formula & symmetry & method & result \\
\hline
Ru$_{4}$Lu$_{3}$Ge$_{13}$ & Pm-3n & GGA-PBEsol & density ρ 8.90 g/cm³; density of states at the Fermi energy 0.45 per eV per atom \\
Pd$_{3}$TaH & I4mm & r2SCAN meta-GGA & density ρ 13.09 g/cm³; cohesive energy 4.76 eV atom⁻¹; density of states at the Fermi energy 0.42 per eV per atom \\
Ni$_{3}$Co$_{2}$P$_{3}$ & I4/mmm & r2SCAN meta-GGA & density ρ 6.48 g/cm³; E$_{hull}$ (compound itself excluded from the hull) 31 meV/atom; cohesive energy 4.68 eV atom⁻¹; density of states at the Fermi energy 0.63 per eV per atom \\
GaInI$_{3}$ & P2$_{1}$/c & r²SCAN+rVV10 & density ρ 4.88 g/cm³; E$_{hull}$ (compound itself excluded from the hull) -22 meV/atom; cohesive energy 2.55 eV atom⁻¹ \\
Sn$_{2}$InTe$_{2}$Br & P2$_{1}$/m & r²SCAN+rVV10 & density ρ 6.04 g/cm³; E$_{hull}$ (compound itself excluded from the hull) 36 meV/atom; cohesive energy 3.09 eV atom⁻¹ \\
VAg$_{2}$RbSe$_{3}$S & P1 & r2SCAN meta-GGA & density ρ 4.22 g/cm³; E$_{hull}$ (compound itself excluded from the hull) 13 meV/atom; cohesive energy 3.45 eV atom⁻¹ \\
Co$_{3}$NbTa$_{2}$Si$_{3}$ & Pnma & r2SCAN meta-GGA & density ρ 10.10 g/cm³; E$_{hull}$ (compound itself excluded from the hull) -1 meV/atom; cohesive energy 6.30 eV atom⁻¹; density of states at the Fermi energy 0.23 per eV per atom \\
BeCdTe$_{2}$ & P3m1 & r²SCAN+rVV10 & density ρ 5.93 g/cm³; E$_{hull}$ (compound itself excluded from the hull) 198 meV/atom; cohesive energy 2.85 eV atom⁻¹ \\